Computed values

| Crystal | Case | Theory | Remark | Result |
|---|---|---|---|---|
| Si(111), with one H on each top Si atom | etch step (*Si)SiBr3 + Br2(g) → *SiBr + SiBr4(g) (Br2 breaking the last Si-Si back bond), 1.15 nm² cell | r2SCAN+rVV10 | not checked against measurements | adsorption energy before reaction (negative if bound) -0.35 eV; reaction energy (from the separated reactants to the separated products) -2.43 eV; reaction energy (from the separated reactants to the adsorbed products, before desorption) -2.72 eV; desorption energy of the gaseous product 0.29 eV |
| Si(001)-(2×1):Cl with a single C atom directly beneath the reaction site | reaction GeH4(g) + Cl* → H* + GeH3Cl(g) (exchange with a surface group; the two bonds swap partners) at a surface Si atom, 2.36 nm² supercell | ωB97M-V//r2SCAN+rVV10 with a CCSD(T) cluster correction | not checked against measurements | adsorption energy before reaction (negative if bound) -0.17 eV; reaction energy (from the separated reactants to the separated products) 0.22 eV; reaction energy (from the separated reactants to the adsorbed products, before desorption) -0.05 eV; desorption energy of the gaseous product 0.27 eV |
| fluorinated anatase TiO2(001), with 4.7 terminal F per nm² | etch step HCl(g) → Cl (on 1 Ti) + H (on 1 O) (HCl splitting its H-Cl bond, starting over Ti and O), 1.28 nm² supercell | HSE06-D3(BJ)//r2SCAN+rVV10 | not checked against measurements | adsorption energy before reaction (negative if bound) -0.18 eV; reaction energy (from the separated reactants to the product) -0.60 eV |
| clean Si(001)-(2×1) with a single substitutional Sb in the top layer, at the nearest equivalent site not directly bonded to the reaction site | reaction GeH4(g) → GeH3* + H* (dissociative adsorption) at the two atoms of one dimer (bare Si and bare Si), 2.36 nm² supercell | r2SCAN+rVV10 | not checked against measurements | adsorption energy before reaction (negative if bound) -0.41 eV; reaction energy (from the separated reactants to the product) -2.46 eV |
| clean (-111)-oriented slab of monoclinic HfO$_2$ | ligand transfer O* + COF2 → O-COF* + F*, which hands F to a top Hf atom (originally bonded to 6 O), 1.31 nm² supercell | ωB97M-V//r2SCAN+rVV10 | not checked against measurements | adsorption energy before reaction (negative if bound) -0.84 eV; reaction energy (from the separated reactants to the product) -3.14 eV |
| a-SiO$_2$ surface, OH coverage 4.1 nm⁻² | etch step (*O)3Si(OH) + HF(g) → (*O)3SiF + H2O(g) (HF replacing OH), 1.45 nm² cell, Si site starting with 1.60, 1.63, 1.64 and 1.64 Å bonds to O | RPBE//r2SCAN+rVV10 | not checked against measurements; one patch of a glass that a learned potential made; one site of one small amorphous model; the surface is metastable, as it has a lower form | adsorption energy before reaction (negative if bound) -0.28 eV; reaction energy (from the separated reactants to the separated products) -0.34 eV; reaction energy (from the separated reactants to the separated products, at the best site found) -0.36 eV; reaction energy (from the separated reactants to the adsorbed products, before desorption) -0.01 eV; desorption energy of the gaseous product -0.33 eV |
| β-Si3N4(0001) with 6.0 OH and 6.0 NH per nm² | etch step (*N)SiF3 + HF(g) → *NH + SiF4(g) (HF breaking the last Si-N back bond; once the site has reacted with 2 HF), 1.50 nm² cell | HSE06-D3(BJ)//r2SCAN+rVV10 with a ωB97M-V cluster correction | not checked against measurements; the reference surface relaxed to a lower form; the surface is metastable, as it has a lower form | adsorption energy before reaction (negative if bound) -0.61 eV; reaction energy (from the separated reactants to the separated products) -0.70 eV; reaction energy (from the separated reactants to the adsorbed products, before desorption) -0.97 eV; desorption energy of the gaseous product 0.27 eV |
| W(110), with half a layer of O in threefold hollows (2×1) | etch step *W + *OH + HCl(g) → *W-Cl + H2O(g) (HCl turning OH into H2O; once the site has reacted with 1 HCl), 1.13 nm² supercell | rev-vdW-DF2//r2SCAN+rVV10 | not checked against measurements | adsorption energy before reaction (negative if bound) -0.46 eV; reaction energy (from the separated reactants to the separated products) -0.16 eV; reaction energy (from the separated reactants to the separated products, at the best site found) -0.41 eV; reaction energy (from the separated reactants to the adsorbed products, before desorption) -0.75 eV |
| hydrogen-covered germanium (111) surface | reaction SiH2Cl2(g) + H* → SiHCl2* + H2(g) (exchange with a surface group; the two bonds swap partners) at a surface Ge atom, 1.25 nm² supercell | ωB97M-V//r2SCAN+rVV10 with a CCSD(T) cluster correction | not checked against measurements | adsorption energy before reaction (negative if bound) -0.27 eV; reaction energy (from the separated reactants to the separated products) -0.42 eV; reaction energy (from the separated reactants to the adsorbed products, before desorption) -0.46 eV; desorption energy of the gaseous product 0.04 eV |
| Cl-covered Si(001)-2×1 | reaction SiH4(g) + Cl* → H* + SiH3Cl(g) (exchange with a surface group; the two bonds swap partners) at a surface Ge atom next to Si, 2.36 nm² cell | ωB97M-V//r2SCAN+rVV10 | not checked against measurements | adsorption energy before reaction (negative if bound) -0.16 eV |
| hydroxylated (0001) surface of α-Al$_2$O$_3$ with a bridging OH density of 15.3 nm⁻² | reaction O-H* + CoCp2 → O-Co(C5H5)* + CpH (first ligand exchange), 1.37 nm² supercell | RPBE//r2SCAN+rVV10 | not checked against measurements | adsorption energy before reaction (negative if bound) 0.22 eV; reaction energy (from the separated reactants to the adsorbed products, before desorption) 2.77 eV |
| H:GaP(001)-2×2 | reaction SiH4(g) + H* → SiH3* + H2(g) (exchange with a surface group; the molecule's H atom bonds to the surface group's H atom, and the rest of the molecule stays on the surface) at a surface P atom, dimers with one H each, 1.18 nm² simulation cell | rev-vdW-DF2//r2SCAN+rVV10 | not checked against measurements | adsorption energy before reaction (negative if bound) -0.24 eV; reaction energy (from the separated reactants to the separated products) 0.29 eV; reaction energy (from the separated reactants to the adsorbed products, before desorption) 0.25 eV; desorption energy of the gaseous product 0.04 eV |
| hydroxylated wurtzite ZnO(0001), with 5.6 bridging OH per nm² | reaction O-H* + SnBr4 → O-SnBr3* + HBr (first ligand exchange), 1.08 nm² cell | r2SCAN+rVV10 | not checked against measurements; the polar slab has an unscreened field | adsorption energy before reaction (negative if bound) -2.98 eV; reaction energy (from the separated reactants to the separated products) -0.24 eV; reaction energy (from the separated reactants to the separated products, at the best site found) -1.32 eV; reaction energy (from the separated reactants to the adsorbed products, before desorption) -0.71 eV; desorption energy of the gaseous product 0.47 eV |